Calculated properties

| compound | space group | system | theory | remark | result |
|---|---|---|---|---|---|
| rhombohedral NbCu | R-3m, #166 | - | DFT (PBEsol) | - | density 8.741 g/cm3; average nearest-neighbor distance 2.719 angstrom; unit-cell edge length a 2.719 angstrom; c 13.92 angstrom; Nb-site bond length averaged over the 12 nearest neighbours 2.761 angstrom |
| copper(II) chloride | - | ultrathin sheet, +3% in-plane uniaxial strain perpendicular to the shortest lattice vector, other dimensions fixed | WC | doubtful | total magnetic moment per atom 0.04 μB per atom |
| orthorhombic Ni2InSn | Pmm2, #25 | - | DFT (PBE) | - | E_form -0.21 eV per atom |
| monoclinic VAsO4F | C2/c, #15 | - | PBE+U | - | total magnetic moment per atom 0.14 μB per atom |